Q: What does r2SCAN give for Ca2Al3O5(OH)3 in Cmce?
A: The hole mass (along a) is 6.5 m_e, the hole mass (along b) is 7.2 m_e and the hole mass (along c) is 13 m_e.

Q: What does r2SCAN give for Ca8Pt2Cu in Cm?
A: The resistivity times mean free path along worst axis is 30.0 ×10⁻¹⁶ Ω m².

Task: estimate the r2SCAN result for Cu2SiS3 in Fdd2.
Answer: hole mass (along c) 0.92 m_e, hole mass (along b) 1.3 m_e and hole mass (along a) 1.3 m_e

Q: What does r2SCAN give for SrAg2SiF8 in P2/m?
A: The mean Bader charge (Ag) is 0.80 e, the mean Bader charge (Sr) is 1.75 e, the mean Bader charge (Si) is 3.41 e and the mean Bader charge (F) is -0.84 e.

Q: What does r²SCAN+rVV10 give for K3PaPu2Se6 in C2/m?
A: The volume is 30.1 Å³ per atom.

Q: What does r2SCAN give for Zr2PtBe2 in P4/mbm?
A: The colour CIELAB (L*) is 78, the colour CIELAB (a*) is -2, the colour CIELAB (b*) is 6 and the colour CIELAB (C*) is 7.

Task: estimate the r²SCAN+rVV10 result for K5O2Br in Cmcm.
Answer: hole mass (along a) 8.6 m_e, hole mass (along c) 17 m_e and hole mass (along b) 31 m_e

Q: What does r2SCAN give for Li2HfSe2S in Immm?
A: The mean Bader basin volume (Li) is 3.7 Å³, the mean Bader basin volume (Hf) is 12.9 Å³, the mean Bader basin volume (Se) is 33.6 Å³ and the mean Bader basin volume (S) is 29.2 Å³.

Q: What does r2SCAN give for La6TiGe2S14 in P3?
A: The electron density of states mass is 2.0 m_e, the effective density of conduction states at 300 K is 7.3e+19 per cm³, the distance to the next conduction band of its spin is 0.06 eV, the hole density of states mass is 14 m_e, the effective density of valence states at 300 K is 1.3e+21 per cm³ and the distance to the next valence band of its spin is 0.00 eV.

Q: What does r2SCAN give for Zr2Ni2IrPtAl2 in P-4m2?
A: The plasma frequency is 2.62 eV, the rms Fermi velocity is 3.48 ×10⁵ m/s, the resistivity times mean free path is 26.7 ×10⁻¹⁶ Ω m², the lowest plasma frequency is 1.20 eV, the highest plasma frequency is 4.20 eV and the resistivity times mean free path along best axis is 11.2 ×10⁻¹⁶ Ω m².

Q: What does r2SCAN give for TmAl3(BO3)4 in R32?
A: The mean Bader basin volume (Tm) is 12.4 Å³, the mean Bader basin volume (Al) is 3.2 Å³, the mean Bader basin volume (B) is 1.4 Å³ and the mean Bader basin volume (O) is 12.5 Å³.

Task: estimate the r2SCAN result for ordered ZnTe0.125Se0.875 in F-43m.
Answer: elastic constant (C11) 86.9 GPa, elastic constant (C12) 50.4 GPa and elastic constant (C44) 40.1 GPa

Q: What does r²SCAN+rVV10 give for K2MgUTe4 in P2/m?
A: The nearest neighbours (Mg–Te) is 3.01 Å, the nearest neighbours (U–Te) is 3.05 Å and the nearest neighbours (K–Te) is 3.45 Å.

Task: estimate the r2SCAN result for Cs2K2IrO4 in C2/m.
Answer: mean electron mass 13.00 electron masses

Q: What does r2SCAN give for KMgP in P4/nmm?
A: The electrons per atom (filled shells, K 3p) is 6.0, the band centre from the valence band top (filled shells, K 3p) is -14.35 eV, the electrons per atom (filled shells, P 3p) is 5.0 and the band centre from the valence band top (filled shells, P 3p) is -1.32 eV.

Q: What does r2SCAN give for PdPtAu2 in R3m?
A: The resistivity times mean free path along worst axis is 16.4 ×10⁻¹⁶ Ω m².